[r2SCAN + T-matrix and Boltzmann transport] cubic GaAs, Si at an interstitial site, q = +2, no scattering by free electrons or holes (remark: this method missed its lab check on dopants that give free carriers; the defect's scattering is probably a little low): threshold defect concentration (lowering the lattice thermal conductivity at 300 K by 10%) = 1.3e+19 cm⁻³, threshold defect concentration (lowering the lattice thermal conductivity at 300 K by 50%) = 2.6e+20 cm⁻³
[PBEsol (partly with r2SCAN force constants) + T-matrix and Boltzmann transport] zincblende GeSi, In-on-Ge substitution, modeled as ordered, charge state q = -1, no phonon scattering by electrons or holes (remark: the same calculation in r2SCAN missed its lab check on dopants that give free carriers; the real, disordered material conducts heat much less well): threshold defect concentration (lowering the lattice thermal conductivity at 300 K by 10%) = 4.9e+18 cm⁻³, threshold defect concentration (lowering the lattice thermal conductivity at 300 K by 50%) = 1.1e+20 cm⁻³
[HSE06 (partly with r2SCAN force constants) + T-matrix and Boltzmann transport] zincblende BP, Mg-on-B substitution, q = -1, no scattering by free electrons or holes (remark: the same calculation in r2SCAN missed its lab check on dopants that give free carriers): threshold defect concentration (lowering the lattice thermal conductivity at 300 K by 10%) = 1.7e+18 cm⁻³, threshold defect concentration (lowering the lattice thermal conductivity at 300 K by 50%) = 3.3e+19 cm⁻³
[PBEsol (partly with r2SCAN force constants) + T-matrix and Boltzmann transport] 3C-SiC in F-43m, Sc on C's site, charge +1, Sc relaxed off the site, like an interstitial beside a vacancy, no free-carrier scattering (remark: the same calculation in r2SCAN missed its lab check on dopants that give free carriers; the defect's scattering is probably a little low; may not be converged in the phonon mesh; from a small supercell, whose images affect the defect strongly): threshold defect concentration (lowering the lattice thermal conductivity at 300 K by 10%) = 2.3e+18 cm⁻³, threshold defect concentration (lowering the lattice thermal conductivity at 300 K by 50%) = 3.8e+19 cm⁻³
[r2SCAN + T-matrix and Boltzmann transport] cubic BAs, Co-on-B substitution, charge state -1, 3 unpaired electrons, free-carrier scattering neglected (remark: this method missed its lab check on dopants that give free carriers; leaves out scattering by the defect's spin or reorientation): threshold defect concentration (lowering the lattice thermal conductivity at 300 K by 10%) = 4.9e+17 cm⁻³, threshold defect concentration (lowering the lattice thermal conductivity at 300 K by 50%) = 5.6e+18 cm⁻³
[HSE06 (partly with r2SCAN force constants) + T-matrix and Boltzmann transport] zincblende AlP, Mo-on-Al substitution, charge state +1, 2 unpaired electrons, free-carrier scattering neglected (remark: the same calculation in r2SCAN missed its lab check on dopants that give free carriers; the defect's scattering is probably a little low; leaves out scattering by the defect's spin or reorientation): threshold defect concentration (lowering the lattice thermal conductivity at 300 K by 10%) = 4.3e+18 cm⁻³, threshold defect concentration (lowering the lattice thermal conductivity at 300 K by 50%) = 7.6e+19 cm⁻³
[HSE06 (partly with r2SCAN force constants) + T-matrix and Boltzmann transport] diamond (C), Ir substitutional, q = +1, no scattering by free electrons or holes (remark: the same calculation in r2SCAN missed its lab check on dopants that give free carriers; from a small supercell, whose images affect the defect strongly): threshold defect concentration (lowering the lattice thermal conductivity at 300 K by 10%) = 1.1e+18 cm⁻³, threshold defect concentration (lowering the lattice thermal conductivity at 300 K by 50%) = 1.8e+19 cm⁻³
[r2SCAN + T-matrix and Boltzmann transport] alpha-Al2O3 in R-3c, #167, N-on-O substitution, neutral defect, S = 1/2, directionally averaged (remark: this method missed its lab check; leaves out scattering by the defect's spin or reorientation): threshold defect concentration (lowering the lattice thermal conductivity at 300 K by 10%) = 4.3e+20 cm⁻³
[PBEsol (partly with r2SCAN force constants) + T-matrix and Boltzmann transport] cubic InAs in F-43m, #216, P-on-In substitution, q = +2, no scattering by free electrons or holes (remark: the same calculation in r2SCAN missed its lab check on dopants that give free carriers; the defect's scattering is probably a little low; the host's gap nearly or wholly closes in this functional): threshold defect concentration (lowering the lattice thermal conductivity at 300 K by 10%) = 1.5e+19 cm⁻³, threshold defect concentration (lowering the lattice thermal conductivity at 300 K by 50%) = 3.3e+20 cm⁻³
[PBEsol (partly with r2SCAN force constants) + T-matrix and Boltzmann transport] wurtzite ZnO in P63mc, Na on Zn's site, charge -1, no free-carrier scattering, averaged over directions (remark: the same calculation in r2SCAN missed its lab check on dopants that give free carriers; the defect's scattering is probably a little low): threshold defect concentration (lowering the lattice thermal conductivity at 300 K by 10%) = 5.3e+19 cm⁻³, threshold defect concentration (lowering the lattice thermal conductivity at 300 K by 50%) = 6.6e+20 cm⁻³
[PBEsol (partly with r2SCAN force constants) + T-matrix and Boltzmann transport] cubic GaP, N-on-P substitution, electrically neutral (remark: the same calculation in r2SCAN missed its lab check): threshold defect concentration (lowering the lattice thermal conductivity at 300 K by 10%) = 2.4e+19 cm⁻³, threshold defect concentration (lowering the lattice thermal conductivity at 300 K by 50%) = 3.9e+20 cm⁻³
[HSE06 (partly with r2SCAN force constants) + T-matrix and Boltzmann transport] zinc-blende InP in F-43m, Ca on In's site, charge -1, no free-carrier scattering (remark: the same calculation in r2SCAN missed its lab check on dopants that give free carriers; the defect's scattering is probably a little low): threshold defect concentration (lowering the lattice thermal conductivity at 300 K by 10%) = 1.8e+18 cm⁻³, threshold defect concentration (lowering the lattice thermal conductivity at 300 K by 50%) = 3.2e+19 cm⁻³